K atom occupying an W site in amorphous WN, averaged over sites
functional: RPBE on r2SCAN geometries
remark: not checked against measurements; a learned potential made the glass; only 1 site gave a value; sites were chosen for an easy hop of the host's atom
binding energy to a neighbouring W vacancy (positive if they attract): 0.42 eV